Computed values

rev-vdW-DF2//r²SCAN+rVV10 predicts that the etch step (*O)3SiBr + HCl(g) → (*O)2SiBrCl + *OH (HCl breaking the Si-O back bond) on α-cristobalite SiO₂(101) surface with 4.9 single silanols/nm² (simulation box with 1.63 nm² in-plane area) (remark: not checked against measurements) has an adsorption energy before reaction (negative if bound) of -0.42 eV.